{"compound": "the gas-phase dissociative electron attachment e⁻ + SeOBr → SeBr⁻ + O", "method": "PBE0-D3(BJ)//ωB97X-D3(BJ)", "remark": "not checked against measurements", "0 K thermochemical limit for the reaction [eV]": 1.50}
{"compound": "gas-phase dissociative ionization e⁻ + SnMeI → SnI + CH3⁺ + 2 e⁻", "method": "CCSD(T)//ωB97X-D3(BJ)", "remark": "not checked against measurements", "0 K thermochemical limit for the reaction [eV]": 12.10}
{"compound": "the gas-phase ion-pair formation e⁻ + InCl(NH2)2 → In(NH2)2⁺ + Cl⁻ + e⁻", "method": "r²SCAN-D4//ωB97X-D3(BJ)", "remark": "not checked against measurements", "0 K thermochemical limit for the reaction [eV]": 7.16}
{"compound": "SiF3 + rearranged OAc⁺ + 2e⁻ channel in the electron ionization of gas-phase SiF3(OAc)", "method": "r²SCAN-D4//ωB97X-D3(BJ)", "remark": "not checked against measurements", "0 K thermochemical limit for the reaction [eV]": 12.92}